Zr(CH3) adsorbed on Si-terminated ZrSi2(021) (axes c < a < b) was studied in rev-vdW-DF2, where its nearest-neighbour Zr_ads–Si_surf distance equals 2.66 Å, its shortest zirconium-zirconium bond from adsorbate to surface equals 3.13 Å, its Zr-C bond length of the adsorbed species equals 2.22 Å and its longest C–H bond in the adsorbed species equals 1.11 Å.
ZrCl$_{4}$ adsorbed on the clean NiSi(010) surface, indexed in the Pnma setting with b shortest (molecular adsorption, coverage 0.89 nm⁻²) was studied in r2SCAN+rVV10 (remark: the thin slab distorts; the surface is metastable, as it has a lower form; a bond of the surface opens), where its shortest interfacial Zr-Si bond, adsorbate Zr to substrate Si equals 2.80 Å, its shortest interfacial Zr-Ni bond, adsorbate Zr to substrate Ni equals 2.87 Å, its shortest interfacial Cl-Ni bond, adsorbate Cl to substrate Ni equals 2.29 Å, its shortest interfacial Cl-Si bond, adsorbate Cl to substrate Si equals 2.18 Å and its largest change in Zr-Cl bond length on adsorption equals 0.353 Å.